Compound; Symmetry; System; Theory; Remark; Result; observed
ZnGeO3 (zinc metagermanate); C2/c; (110) surface plane; r2SCAN; -; γ_surf 0.8 J m⁻²; -
ordered Hf0.5Ti0.5Fe; P4/mmm; -; PBEsol; -; magnetic moment 0.0 μ_B/atom; -
Al7CuZr4; P2/m; (11-2) surface plane; r2SCAN; -; γ_surf 1.9 J m⁻²; -
TiRh3Ir8; P-3m1; -; r2SCAN; -; "G 206 GPa; modulus of elasticity 512 GPa"; -
Ruddlesden-Popper Sr3Fe2O6; I4/mmm; -; r²SCAN+U, quasi-harmonic to first order; -; c-axis thermal expansion coefficient at 300 K (r2SCAN+U) 13.6 ×10⁻⁶ K⁻¹; linear thermal expansion coefficient = 20 10⁻⁶/K (Ruddlesden-Popper, 298 to 1173 K, oxygen-excess)
GeSi2P3; P4/m; -; HSE06; -; calculated smallest direct band-gap energy Eg,dir 2.05 eV; -
LiTa3C2S2; R-3m; (0001) surface; r2SCAN; -; γ_surf 0.8 J m⁻²; -
Cu28SiO4; P-43m; (110) surface; r2SCAN; -; work function φ 4.5 eV; -
BSe (boron monoselenide); P6_3/mmc; -; HSE06+D3; -; "calculated smallest direct band-gap energy Eg,dir 3.58 eV; bandgap calculated with spin–orbit coupling (SOC) 2.10 eV; density 4.83 g cm⁻³; energy above the convex hull of competing phases 26 meV per atom"; -
Ga23SbB8N32; P1; -; HSE06; -; "bandgap calculated with spin–orbit coupling (SOC) 2.12 eV; density 5.55 g cm⁻³; energy above the convex hull of competing phases 260 meV per atom"; -
TcZr3Ba24O31F; P4mm; -; r2SCAN; the magnetic order is undecided; "maximum atomic magnetic moment μ_max 2.20 μB; magnetization 0.04 T; energetic preference for ferromagnetism over the lowest-lying alternative ordering 0.0 meV per magnetic atom"; -
SmBO3 (samarium borate); C2/c; -; HSE06; -; "density 5.44 g cm⁻³; energy above the convex hull of competing phases 33 meV per atom"; -
Ir2Ca2O7; Fd-3m; -; r2SCAN; -; "density 7.24 g cm⁻³; energy above the convex hull of competing phases -13 meV per atom; crystal binding energy relative to isolated atoms 5.28 eV atom⁻¹; density of states at the Fermi energy 0.44 per eV per atom"; -
TiBiSrO3F3; Pc; H_{i} defect; the study of a defect in DD-RSH-CAM (with r²SCAN+rVV10's lattice and size correction); -; defect acceptor level above the VBM (DD-RSH-CAM) 5.85 eV; -
TiBaN2; Pbca; -; r²SCAN+rVV10; -; B0 96 GPa; -
YMn4Al8; I4/mmm; -; r2SCAN; -; "density 4.33 g cm⁻³; energy above the convex hull of competing phases -9 meV per atom; crystal binding energy relative to isolated atoms 3.89 eV atom⁻¹; density of states at the Fermi energy 0.30 per eV per atom"; -
NiSi (nickel monosilicide); I4/mmm; -; r2SCAN; -; "density 4.58 g cm⁻³; crystal binding energy relative to isolated atoms 4.73 eV atom⁻¹; density of states at the Fermi energy 0.422 per eV per atom"; NiSi (Pnma): density = 5.927 g/cm³ (X-ray)
CsScF4; Ama2; -; r2SCAN; -; average volume per atom 19 Å^3/atom; -
BiB2AsO6; P2_13; -; r2SCAN; -; "G 22 GPa; modulus of elasticity 58 GPa"; -
AuPt3Fe4; I4/mmm; -; r2SCAN; -; "maximum atomic magnetic moment μ_max 3.28 μB; magnetization 1.44 T; Fermi-level spin polarization magnitude 53 %; energetic preference for ferromagnetism over the lowest-lying alternative ordering 51 meV per magnetic atom"; -
AlRbGeO4; P31c; (10-13) surface plane; r2SCAN; may be polar; γ_surf 1.5 J m⁻²; -
Y3BiO7; Cmcm; (011) surface; r2SCAN; -; ionization potential (IP) 6.1 eV; -
LaZn3As3; C2/m; -; PBEsol; -; "density 6.14 g cm⁻³; energy above the convex hull of competing phases 37 meV per atom; density of states at the Fermi energy 0.20 per eV per atom"; -
Sn2Pd4Rb2Cs; Fmm2; -; r²SCAN+rVV10; the magnetic order is undecided; "maximum atomic magnetic moment μ_max 0.06 μB; magnetization 0.02 T; Fermi-level spin polarization magnitude 1 %"; -